Simulation summary

Crystal; Space group; lab value; Functional; Result
manganese uranate; R-3m; MnUO4 (Imma): density 7.54 g/cm³ (X-ray density); r2SCAN+U; "mass density 8.30 g/cm³; decomposition energy ΔEd (compound minus competing phases) 41 meV per atom"
thallium metaborate; P-6m2; -; DFT (r2SCAN); net magnetic moment μ 0.00 μB per atom
Sr2BN2Br; R-3m; -; hybrid DFT (HSE06); net magnetic moment μ 0.00 μB per atom
calcite-type aluminum orthoborate; R-3c; -; Slack's formula on r2SCAN's elastic constants; lattice thermal conductivity estimated with the Slack equation at room temperature 50.5 W m-1 K-1